r2SCAN meta-GGA gives an In atom (bonded to 5 O; 3.03 Å from the defect) at interstitial H (charge -1; as H on metal; nearest metals Zn at 1.7 Å, Ga at 1.9 Å, In at 3.0 Å, In at 3.3 Å and Zn at 3.4 Å) in glassy InGaZnO4 (remark: such values missed their lab check, which had only other elements; a learned potential made the glass; usually not the lowest form at this charge) a ¹¹⁵In NMR quadrupolar coupling parameter C_Q of 211 MHz and an asymmetry parameter η of the electric field gradient tensor of 0.73.